Simulation summary

When monoclinic K2Na2NpS4 (C2/m) is calculated with r2SCAN+rVV10, the size of the spin moment per neptunium atom with spin-orbit interaction included is 2.78 μ_B.